Q: What does HSE06 give for H-adatom-decorated Re_Mo in isolated 1L 2H-MoS<sub>2</sub> (remark: a hybrid suits the metal reservoir poorly; not checked against measurements)?
A: The formation energy when neutral (from hcp Re, H2 gas and bcc Mo) is 2.64 eV.

Q: What does transition-state theory on ωB97M-V//r²SCAN+rVV10 give for the reaction O-H* + SiH3(NiPr2) → O-SiH2(NiPr2)* + H2 (SiH3(NiPr2) = (diisopropylamino)silane) on a-SiO<sub>2</sub> (4.1 OH/nm²) (in-plane cell area 1.45 nm², pressure of the gas 10 Pa) (remark: r2SCAN+rVV10 missed its lab check on sticking probabilities; one patch of a glass that a learned potential made; the adsorbed and transition states count from slightly different forms of the surface; the slab has a lower form; with estimated vibrations)?
A: The log10 of the net rate per site in s⁻¹, ignoring competing reactions (150 °C) is -11.5, the log10 of the net rate per site in s⁻¹, ignoring competing reactions (250 °C) is -9.9, the log10 of the net rate per site in s⁻¹, ignoring competing reactions (350 °C) is -8.7 and the log10 of the net rate per site in s⁻¹, ignoring competing reactions (450 °C) is -7.9.

Task: estimate the HSE06 result for a substitutional phosphorus impurity at the strontium site in cubic SrTiO<sub>3</sub> in Pm-3m, cubic (using elemental reference phases for the atomic chemical potentials) (remark: not checked against measurements).
Answer: formation energy with Fermi level in mid gap 1.73 eV, most stable charge with Fermi level in mid gap 3 e, formation energy with Fermi level at valence band top (charge +3) -3.26 eV and formation energy with Fermi level at valence band top (charge +1) 1.99 eV

Task: estimate the CCSD(T)//ωB97X-D3(BJ) result for the GeO⁻ + OH channel of dissociative attachment to GeO(OH) in the gas phase (remark: not checked against measurements).
Answer: thermochemical threshold energy at 0 K 1.34 eV

Q: What does transition-state theory on r²SCAN+rVV10 give for the reaction N-H* + SiH3Me → N-SiH2Me* + H2 (SiH3Me = methylsilane) on amorphous Si3N4 with 4.3 NH2 and 4.3 NH per nm² (1.16 nm² cell, gas at 10 Pa) (remark: not checked against measurements; its edge-sharing tetrahedra may be unusually reactive; one patch of a glass that a learned potential made; the slab has a lower form)?
A: The log10 of the prefactor of desorption of the gaseous product in s⁻¹ (250 °C) is 12.6 and the log10 of the rate constant of desorption of the gaseous product in s⁻¹ (250 °C) is 12.7.

Task: estimate the PBEsol result for Os<sub>2</sub>B<sub>3</sub> in P6<sub>3</sub>/mmc, hexagonal (r2SCAN-relaxed structure).
Answer: mean Fermi velocity 7.16 ×10⁵ m/s

Q: What does LAK on r²SCAN geometries give for an O atom (bonded to 2 In and 1 Ga; 2.13 Å from the defect) at interstitial H (charge +1; as a hydroxyl; nearest metals In at 2.5 Å, In at 2.6 Å, Zn at 2.8 Å, In at 3.1 Å and Ga at 3.3 Å) in amorphous In-Ga-Zn oxide (In:Ga:Zn = 10:1:1) (remark: such values missed their lab check; a learned potential made the glass)?
A: The quadrupole coupling C_Q of ¹⁷O is 3.08 MHz.

Task: estimate the PBEsol on r²SCAN geometries result for Zn migration by the vacancy mechanism in NiSi in Pnma (on Si's site, paired with a vacancy of Si, axes b < a < c) (remark: the same calculation in r2SCAN missed its lab check).
Answer: activation energy of diffusion at a fixed vacancy concentration 1.43 eV

Q: What does r2SCAN give for a substitutional aluminum impurity at the vanadium site in VN in P-6m2, hexagonal (chemical potentials bounded by the elemental phases or spontaneous vacancy formation, competing compounds not considered) (remark: not checked against measurements; a structure wasn't relaxed in its final electronic state)?
A: The solution energy (V-rich, Al from bulk Al) is 2.52 eV and the solution energy (N-rich, Al from bulk Al) is -0.19 eV.

Q: What does PBEsol give for Pca2₁ HfO<sub>2</sub> with 3.12% Ta on cation sites and 1.56% N on anion sites (0 GPa, Hf<sub>31</sub>TaO<sub>63</sub>N quasirandom supercell, single configuration, single domain, 1-axis on the long axis, 3-axis on the polarization vector as defined from cubic fluorite) (remark: not checked against measurements)?
A: The piezoelectric constant e33 is -1.29 C/m², the piezoelectric constant e31 is -1.64 C/m², the piezoelectric constant e32 is -1.44 C/m², the piezoelectric constant e15 is -0.26 C/m² and the piezoelectric constant e24 is 0.71 C/m².

Q: What does r2SCAN give for Al<sub>3</sub>Sc (L12, Cu3Au structure type), Σ5 (210)[001] symmetric tilt GB, Mn on Sc site (Sc-site substitution at the site of greatest compression, GB area per solute 1.12 nm²) (remark: not checked against measurements)?
A: The segregation energy from a substitutional site in bulk Al3Sc (negative if bound) is -0.33 eV.

Q: What does a collision-limit estimate on CCSD(T)//PBE0-D3(BJ) give for the gas-phase reaction SnMe3 → SnMe2 + Me (remark: not checked against measurements)?
A: The log10 of an upper bound on the high-pressure rate constant in s⁻¹ (200 °C) is 0.1, the log10 of an upper bound on the high-pressure rate constant in s⁻¹ (300 °C) is 3.2 and the log10 of an upper bound on the high-pressure rate constant in s⁻¹ (400 °C) is 5.4.

Task: estimate the HISS + transition-state theory with a kT/h prefactor result for O-vacancy defect near the interface of an amorphous SiO<sub>2</sub> film on amorphous InGaZnO<sub>4</sub> (5.9 Å into the amorphous SiO2 from interface 2, total charge +1, reaction: Si-H-Si → Si-Si + H on a nearby anion) (remark: one path at one site in one model; not checked against measurements).
Answer: log10 of the zero-point-corrected forward rate per second (at 125 °C) -16.8, log10 of the zero-point-corrected forward rate per second (at 400 °C) -4.5, log10 of the zero-point-corrected reverse rate per second (at 125 °C) -10.9 and log10 of the zero-point-corrected reverse rate per second (at 400 °C) -0.9

Q: What does DD-r²SCAN + one-dimensional multiphonon theory with HSE06 coupling give for Mn on Zn's site in wurtzite ZnO in P63mc (net spin 3 μB at charge +2 and 4 μB at charge +1) (remark: the carrier changes its orbital on the way; from an extrapolated curve; other routes probably dominate; such values missed their lab check badly, and real capture can be far faster)?
A: The direct multiphonon capture cross-section at 300 K (electron capture at charge +2) is 6.6e-23 cm².

Task: estimate the HSE06 result for P on Si's site next to interstitial N in 4H-SiC in P63mc (4H polytype, charge +1, spin 1/2, on the quasi-cubic site of Si, about C1 symmetry, nucleus: P with 4 C at 1.73 to 1.82 Å, part of the defect, 1.73 Å from the atom with the most spin) (remark: the isotropic part lacks core polarization).
Answer: isotropic ³¹P hyperfine coupling a -77.6 MHz and axial ³¹P hyperfine coupling b (A∥ = a + 2b) -3.56 MHz

Task: estimate the PW6B95-D3(BJ)//ωB97X-D3(BJ) result for the gas-phase reaction HfCpCl3 + Si(OH)(CH3)(OSiH3)2 → Hf(OSi(CH3)(OSiH3)2)CpCl2 + HCl (second reactant: a molecular model of a silanol beside a methyl; surface modeled: a low-k organosilicate) (remark: not checked against measurements).
Answer: reaction enthalpy at 298 K -14.7 kJ/mol